Simulation summary

* TaNbN2 (P-3m1), (10-10) surface, 5.0 Å film: GGA-PBEsol surface energy σ 2.33 J/m2
* zinc-blende BP(110) (F-43m), 4.8 Å thin film: r²SCAN (remark: doubtful: it includes the strain energy of another functional's geometry) surface energy σ 2.16 J/m2
* RuCo5(100) (C2/m), 6.1 Å thin film: r²SCAN (remark: doubtful: it includes the strain energy of another functional's geometry) surface energy σ 2.47 J/m2
* SrCaSi (Pnma), (010) surface, 7.3 Å film: GGA-PBEsol surface energy σ 0.83 J/m2
* wurtzite GaAs(10-10), 10.5 Å thin film: GGA-PBEsol (remark: doubtful: it includes the strain energy of another functional's geometry) surface energy σ 0.58 J/m2; vs observed: GaAs (zinc-blende, F-43m): surface energy 0.86 J/m² ((110) face)
* LiNbO3-type ZnGeO3(11-20) (R3c), 5.1 Å thin film: PBE+D3 (remark: doubtful: it includes the strain energy of another functional's geometry) surface energy σ 1.24 J/m2
* orthorhombic MnP(100), 10.4 Å thin film: PET-OMat-S (machine-learned potential) surface energy σ 2.28 J/m2
* VW2Si6(001) (Immm), 19.0 Å thin film: GGA-PBEsol surface energy σ 3.04 J/m2
* InGaAlN3(001) (P21), 14.7 Å thin film: rVV10 (remark: doubtful: it includes the strain energy of another functional's geometry) surface energy σ 2.19 J/m2
* ordered Mg0.5Zn0.5O(010) (C2/m), 7.6 Å thin film: SevenNet-0 (machine-learned potential) surface energy σ 1.79 J/m2
* BiSb (R3m), (11-20) surface, 6.7 Å film: rSCAN (remark: doubtful: it includes the strain energy of another functional's geometry) surface energy σ 0.44 J/m2
* Au3AgIn (P3m1), (11-20) surface, 4.6 Å film: r²SCAN (remark: doubtful: it includes the strain energy of another functional's geometry) surface energy σ 0.79 J/m2